DFT results

We ran harmonic transition-state theory on r²SCAN+rVV10//rev-vdW-DF2 on the reaction cyclo[C(CHC)CHCHCHCHCH]* + O* → cyclo[C(CHC)CHCCHCHCH]* + OH* on Ru(10-11) (remark: the same calculation in rev-vdW-DF2 missed its lab check on barriers; close to its periodic image, so may depend on the cell's size) and found that its log10 of the forward rate constant in s⁻¹ at 200 °C, per site at unit coverages is -6.1, its log10 of the forward rate constant in s⁻¹ at 300 °C, per site at unit coverages is -2.7, its log10 of the forward rate constant in s⁻¹ at 400 °C, per site at unit coverages is -0.3 and its lg(k_rev/s⁻¹) at 300 °C, site-normalised, unit coverages is 3.3.